Simulation summary

Within TM, In2GaN2As (space group #156) is found to have a calculated bandgap of 0.00 eV.

NaLiTa2S4 (space group #164) was studied in GGA-PBEsol, where its calculated bandgap equals 0.59 eV.

Within SCAN, Nb3Ru (space group #225) is found to have a calculated bandgap of 0.00 eV.

Within DFT-LDA, RuAl7 (space group #69) is found to have a calculated bandgap of 0.00 eV.

Within DFT-LDA, LaAu5Zn (space group #119) is found to have a calculated bandgap of 0.00 eV.

Within LC-ωPBE, SiO2 (space group #141) (in the GeO2 lattice) is found to have a calculated bandgap of 11.53 eV. In experiments on unstrained SiO2 (phase not stated), the band gap is 9.0 eV (indirect).

BaSr3Ni4Si4 (space group #107) (+2.25% (100) biaxial strain, out-of-plane dimension fixed) was studied in r2SCAN meta-GGA, where its calculated bandgap equals 0.00 eV.

Y6AlGaN2 (space group #225) ([110]–[001] shear strain: +6.75%) was studied in HSE06 hybrid DFT, where its calculated bandgap equals 0.00 eV.

Nb6C3N2 (space group #12) was studied in PBEsol+DMFT, where its calculated bandgap equals 0.00 eV.

Within SCAN+rVV10, Sb2AsS2 (space group C2/m) (at 3 GPa) is found to have a calculated bandgap of 0.00 eV.

Within HSE06 hybrid DFT, NbIrCo2 (space group P4/mmm) is found to have a calculated bandgap of 0.00 eV.

Within HSE06 hybrid DFT, Mg2HgCd3S3Te3 (space group #157) is found to have a calculated bandgap of 1.20 eV.

Mg2Si3 (space group #58) was studied in HISS, where its calculated bandgap equals 0.00 eV.

RbNa2AgO2 (space group #58) (in the RbNa2AuO2 lattice) was studied in r2SCAN0, where its calculated bandgap equals 4.12 eV.

Within AM05, V2Ru (space group #12) is found to have a calculated bandgap of 0.00 eV.

Within HSE12, CoPd7 (space group Fm-3m) is found to have a calculated bandgap of 0.00 eV.

Within SCAN, KCaSb (space group #194) (in the KSrSb lattice) is found to have a calculated bandgap of 0.80 eV.

Within PBEsol+D3(BJ), Zn2Ga3AlO8 (space group #166) ((0001) plane strained biaxially by +1.5%) is found to have a calculated bandgap of 2.70 eV.

Within HSE06 hybrid DFT, PdCu7 (space group #225) is found to have a calculated bandgap of 0.00 eV.

Within HSE06 hybrid DFT, KZnSO4F (space group #15) is found to have a calculated bandgap of 6.08 eV.

Gd3AlC (space group #221) ((001) plane strained biaxially by -2.4%) was studied in PBEsol+U, where its calculated bandgap equals 0.00 eV.

Within HSE06 hybrid DFT, GaPOS3 (space group #1) is found to have a calculated bandgap of 4.23 eV.

Ti3ZnC (space group #194) was studied in HSE06 hybrid DFT, where its calculated bandgap equals 0.00 eV.

Within r2SCAN meta-GGA, NbRhBi (space group #216) is found to have a calculated bandgap of 0.00 eV.